{"compound": "ordered AlP0.2As0.6Sb0.2", "space_group": "Imm2", "system": "ordered Imm2 structure with 40% unlike-atom pairs", "method": "MACE-MPA-0 (machine-learned potential)", "energy relative to the Imm2 ordering with 20% unlike pairs [meV/atom]": -0.699}